Calculated properties

Task: estimate the r²SCAN result for MnAl3 [I4/mmm].
Answer: largest local moment 2.91 μB, saturation magnetization 0.00 T, magnitude of the spin polarization at the Fermi level 0.00 % and ferromagnetic stabilization energy relative to the lowest competing magnetic order -41 meV per magnetic atom

Q: What does HSE06+SOC give for Hg0.3125Zn0.6875S0.3125Se0.6875/Ge on Ge(110) (remark: this method failed a lab check: barrier for electrons)?
A: The band offset CBM(second layer) − CBM(first layer) is 0.337 eV.

Q: What does r2SCAN+rVV10 give for Pm-3m FeNi3(111) on top of Cmc2_1 disilicon dinitride oxide (010) (remark: this method failed a lab check: work of separation)?
A: The interfacial work of separation is 2.36 J m⁻².

Q: What does r2SCAN+rVV10 with HSE06 band edges give for Fm-3m cesium hexachloroplatinate (111)/P6_3/mmc boron nitride (0001)?
A: The band offset VBM(film) − VBM(substrate) is -0.710 eV and the band offset CBM(film) − CBM(substrate) is -3.07 eV.

Q: What does HSE06+SOC give for the junction between Si0.4375Ge0.5625 and Si0.875Sn0.125 (substrate: Si0.5Ge0.5(001))?
A: The band offset CBM(second layer) − CBM(first layer) is -0.220 eV, the band offset VBM(first layer) − VBM(second layer) is 0.0975 eV, the theoretical energy gap of the first layer is 0.966 eV and the theoretical energy gap of the second layer is 0.844 eV.

Task: estimate the r²SCAN result for ZrSi on Si(111).
Answer: interface energy per unit area 0.858 J m⁻²

Q: What does r2SCAN+rVV10 give for I4/m Nb5Se4(110) on Fm-3m TaN(100)?
A: The interfacial work of separation is 1.37 J m⁻², the shortest interatomic distance across the interface is 2.18 angstrom and the contact potential difference Φ(film) − Φ(substrate) is 0.715 eV.

Task: estimate the r2SCAN+rVV10 with HSE06 band edges result for a scandium(0001) contact to monolayer molybdenum diselenide (remark: the sheet didn't stay whole; this method failed a lab check: a barrier's change between two contacts, against spectra).
Answer: E_c − E_F at the interface 0.573 eV and E_F − E_v at the interface 1.23 eV

Q: What does r2SCAN+rVV10 with HSE06 band edges give for zinc tungstate (010) with an iridium(001) overlayer?
A: The E_c − E_F at the interface is 0.860 eV.

Q: What does r2SCAN+rVV10 give for F-43m HoAuSn(110) on top of Fd-3m germanium(110)?
A: The interfacial work of separation is 1.98 J m⁻², the shortest interatomic distance across the interface is 2.57 angstrom and the interface dipole is -0.690 eV.

Q: What does r2SCAN+rVV10 give for Fm-3m yttrium monoselenide (100) on top of P4_12_12 silica(100)?
A: The shortest interatomic distance across the interface is 2.06 angstrom.

Task: estimate the r2SCAN+rVV10 result for Pm-3m TbMg(111) on top of P6_3/mmc ruthenium(0001).
Answer: interfacial work of separation 3.36 J m⁻², shortest interatomic distance across the interface 2.68 angstrom and contact potential difference Φ(film) − Φ(substrate) -2.36 eV

Task: estimate the r2SCAN+rVV10 result for Im-3 iridium triphosphide (100) on top of Fd-3m magnesium aluminate (100).
Answer: shortest interatomic distance across the interface 1.63 angstrom

Task: estimate the r2SCAN+rVV10 result for P-6m2 niobium nitride (10-10) on top of R-3m calcium cyanamide (01-12) (remark: this method failed a lab check: work of separation).
Answer: interfacial work of separation 0.749 J m⁻²

Q: What does HSE06+SOC give for the junction between In0.0625Al0.9375As0.4375P0.5625 and AlAs0.6875P0.3125 (substrate: GaAs0.875Sb0.125(001))?
A: The band offset CBM(second layer) − CBM(first layer) is 0.0514 eV, the band offset VBM(first layer) − VBM(second layer) is -0.0460 eV, the theoretical energy gap of the first layer is 1.83 eV and the theoretical energy gap of the second layer is 1.84 eV.

Q: What does r2SCAN+rVV10 give for I4/mmm Mn2Au(001) on top of P-42_1m barium triselenide (001) (remark: this method failed a lab check: work of separation)?
A: The interfacial work of separation is 2.62 J m⁻².